{"compound": "Pt3Au2", "space_group": "P-3m1", "method": "EAM (force field)", "volume per atom [A^3/atom]": 15.9}